GGA-PBEsol run on In₂AlAsSb₂ in No. 156 finished: formation energy from the elements = -0.13 eV atom⁻¹
HSE run on AuAgCuZn in No. 216 finished: computed E_gap = 0.00 eV
HISS run on OsO2 in P42/mnm finished: density of electronic states g(E) within roughly 0.2 eV on either side of the Fermi level = 0.118 states/eV per atom
r²SCAN+D4 run on In₂Al₅P₃As₄ in No. 160, -4.5% uniaxial strain along [0001], other dimensions held finished: strain energy Es = 23.27 meV atom⁻¹, applied uniaxial stress (σ > 0 for tension) = -7.301 GPa